DFT results

Task: estimate the r2SCAN+rVV10 shifted to the HSE06 gap result for monoclinic Dy₂Na₃SbTe₆ [C2/m, #12].
Answer: long-wavelength index of refraction 2.96, clamped-ion dielectric permittivity ε(∞) 8.75, RI at 589 nm 3.58, birefringence Δn at long wavelengths 0.266, birefringence at 589 nm 0.584 and E_onset (direct absorption, α = 1/μm) 2.41 eV

Q: What does r2SCAN+rVV10 shifted to the HSE06 gap give for rhombohedral Cl₆KSbTl₂ [R3, #146]?
A: The long-wavelength index of refraction is 1.96, the clamped-ion dielectric permittivity ε(∞) is 3.83, the RI at 589 nm is 2.03, the birefringence Δn at long wavelengths is 0.043, the birefringence at 589 nm is 0.047 and the Abbe number Vd is 19.

Q: What does r2SCAN+rVV10 shifted to the HSE06 gap give for rhombohedral Cl₆KLi₂Y [R3, #146]?
A: The long-wavelength index of refraction is 1.69, the clamped-ion dielectric permittivity ε(∞) is 2.86, the RI at 589 nm is 1.71, the birefringence Δn at long wavelengths is 0.007, the birefringence at 589 nm is 0.007 and the Abbe number Vd is 45.

Q: What does r2SCAN+rVV10 shifted to the HSE06 gap give for tetragonal AlInMnTe₄ [I-4, #82]?
A: The long-wavelength index of refraction is 2.72, the clamped-ion dielectric permittivity ε(∞) is 7.38, the RI at 589 nm is 3.10, the birefringence Δn at long wavelengths is 0.003, the birefringence at 589 nm is 0.045 and the E_onset (direct absorption, α = 1/μm) is 2.23 eV.

Task: estimate the r2SCAN shifted to the HSE06 gap result for rhombohedral AlAuO₂ [R-3m, #166].
Answer: long-wavelength index of refraction 2.65, clamped-ion dielectric permittivity ε(∞) 7.05, RI at 589 nm 2.99, birefringence Δn at long wavelengths 0.521, birefringence at 589 nm 0.869 and E_onset (direct absorption, α = 1/μm) 2.71 eV

Q: What does r2SCAN+rVV10 shifted to the HSE06 gap give for triclinic CsNaS₃Si [P-1, #2]?
A: The long-wavelength index of refraction is 1.94, the clamped-ion dielectric permittivity ε(∞) is 3.76, the RI at 589 nm is 1.99, the birefringence Δn at long wavelengths is 0.094, the birefringence at 589 nm is 0.108 and the Abbe number Vd is 25.

Q: What does r2SCAN+rVV10 shifted to the HSE06 gap give for orthorhombic CuPu₂RbSe₄ [Cmcm, #63]?
A: The long-wavelength index of refraction is 2.69, the clamped-ion dielectric permittivity ε(∞) is 7.22, the RI at 589 nm is 2.68, the birefringence Δn at long wavelengths is 0.151, the birefringence at 589 nm is 0.215 and the E_onset (direct absorption, α = 1/μm) is 1.42 eV.

Q: What does r2SCAN shifted to the HSE06 gap give for NdYCrN4 [P21/m]?
A: The long-wavelength index of refraction is 2.72, the clamped-ion dielectric permittivity ε(∞) is 7.38, the RI at 589 nm is 2.95, the birefringence Δn at long wavelengths is 0.139, the birefringence at 589 nm is 0.191 and the E_onset (direct absorption, α = 1/μm) is 2.74 eV.

Q: What does r2SCAN+rVV10 shifted to the HSE06 gap give for orthorhombic Cs₃I₄K [Cmmm, #65]?
A: The long-wavelength index of refraction is 1.70, the clamped-ion dielectric permittivity ε(∞) is 2.90, the RI at 589 nm is 1.74, the birefringence Δn at long wavelengths is 0.002, the birefringence at 589 nm is 0.002 and the Abbe number Vd is 27.

Task: estimate the r2SCAN+U shifted to the HSE06 gap result for trigonal MnO₆Rb₂Te [P-31c, #163].
Answer: long-wavelength index of refraction 1.92, clamped-ion dielectric permittivity ε(∞) 3.68, RI at 589 nm 1.98, birefringence Δn at long wavelengths 0.114, birefringence at 589 nm 0.141 and Abbe number Vd 19

Q: What does r2SCAN+rVV10 shifted to the HSE06 gap give for C14H24AuKN2O6S2 [P-1]?
A: The long-wavelength index of refraction is 1.68, the clamped-ion dielectric permittivity ε(∞) is 2.81, the RI at 589 nm is 1.70, the birefringence Δn at long wavelengths is 0.187, the birefringence at 589 nm is 0.208 and the Abbe number Vd is 36.

Task: estimate the r2SCAN shifted to the HSE06 gap result for rhombohedral AlLi₄Sc₃Se₈ [R-3m, #166].
Answer: long-wavelength index of refraction 2.66, clamped-ion dielectric permittivity ε(∞) 7.06, RI at 589 nm 2.98, birefringence Δn at long wavelengths 0.201, birefringence at 589 nm 0.401 and E_onset (direct absorption, α = 1/μm) 2.10 eV